DFT results

trigonal lanthanum lutetium oxide in P3m1 / PBE (remark: doubtful) / mean electron effective mass 1.28 electron masses
hexagonal potassium phosphide in P6₃/mmc, +3.6% shear strain between [1-100] and [0001] / PBE0 / theoretical smallest direct gap 1.596 eV
rock salt zirconium nitride in Fm3̄m, -0.75% uniaxial strain along [001] / MACE-MPA-0 (machine-learned potential) (remark: without LO-TO splitting) / highest zone-center phonon frequency 426 cm⁻¹
trigonal copper iodide in P3m1, -2% biaxial strain in the (0001) plane / PBE+D3 / mean electron effective mass 0.23 electron masses [measured: unstrained CuI (cubic (Td)): electron mass 0.3 m_e (single crystal)]
monoclinic Mg₅CuO₆ in Cm / SevenNet-0 (machine-learned potential) / formation energy -2.29 eV per atom
D019 V₃Sn / PBEsol / formation energy -0.05 eV per atom [measured: V3Sn (cubic, Pm-3n): formation enthalpy -66.9 kJ/mol (298 K)]
hexagonal Nb₅C₆ in P6₃/mcm / PBEsol / volume 11.7 Å³ per atom
LaScInN3 in Imm2, on the lattice of YScInN3 / PBEsol (remark: doubtful) / mean electronic relative permittivity 10.55 / long-wavelength refractive index (mean over directions) 3.248
cubic copper(II) selenide in F4̄3m / PET-OMat-S (machine-learned potential) / shear modulus (Hill average) 8.84 GPa / Young's modulus (Hill average) 25.46 GPa / elastic constant C11 76.92 GPa / elastic constant C12 68.32 GPa / elastic constant C44 14.25 GPa / Poisson's ratio (Hill average) 0.440
monoclinic Ge₃Si₃N₈ in Pm, +1.6% biaxial strain in the (010) plane / PBEsol / longest distance from Ge to its first shell of neighbours 1.875 Å / strain normal to the (010) plane -0.648 %
zinc blende ZnS / PBE+D3(BJ) (remark: doubtful: it includes the strain energy of another functional's geometry) / energy relative to the P3m1 structure -1.09 meV/atom
rhombohedral Sc₂In₂BN₅ in R3m / PBEsol / hole mass (harmonic mean over directions) 0.688 m_e